Within r2SCAN, rhombohedral PdRu2Y4 (R-3m) is found to have a quadrupole coupling size (Pd) of 5.11 MHz and a highest NQR line (Pd) of 1.53 MHz.
Within r²SCAN+rVV10, triclinic C16H18Cl2N2OZn (P-1) is found to have a quadrupole coupling size (O) of 10.3 MHz and a highest NQR line (O) of 2.93 MHz.
Cs3Pb2PaO6 (P-3m1) was studied in r2SCAN, where its quadrupole coupling size (O) equals 3.53 MHz and its highest NQR line (O) equals 1.06 MHz.
Within r2SCAN, Mg2HfIn3 (Cmmm) is found to have a quadrupole coupling size (Hf) of 510 MHz and a highest NQR line (Hf) of 109 MHz.
Within r2SCAN, tetragonal BaCa3Mg4 (P4/mmm) is found to have a quadrupole coupling size (Mg) of 1.17 MHz and a highest NQR line (Mg) of 0.320 MHz.
Within r2SCAN, orthorhombic CoCuHf (Cmcm) is found to have a quadrupole coupling size (Co) of 11.7 MHz, a highest NQR line (Co) of 2.39 MHz, a field gradient Vzz (Cu) of 4.69 ×10²¹ V/m², a field gradient's asymmetry (Cu) of 0.09, a quadrupole coupling size (Cu) of 24.9 MHz and a highest NQR line (Cu) of 12.5 MHz.
Within r2SCAN, NbPd9Ga2 (P4/mmm) is found to have a quadrupole coupling size (Ga) of 1.53 MHz and a highest NQR line (Ga) of 0.764 MHz.
orthorhombic NbSi6Ti2 (C222) was studied in r2SCAN, where its quadrupole coupling size (Nb) equals 9.35 MHz and its highest NQR line (Nb) equals 1.50 MHz.